Simulation summary

sphalerite ZnTe, B-for-Zn substitution
functional: r2SCAN+rVV10
distance between B and its nearest neighbor Zn in the -1 charge state: 2.04 angstrom
magnitude of the B displacement from its lattice site for defect charge -1: 1.32 angstrom